DFT results

Formula  Case  Theory  Remark  ΔE_seg for the lowest-energy segregation site, bulk TiN substitutional reference (negative = attractive) [eV]
Cu substituting for Ti at the Σ5 (210)[001] symmetric tilt grain boundary in rock-salt TiN  one solute atom per 0.80 nm²  RPBE  not checked against measurements; the solute relaxes over 1 Å off that site  -0.88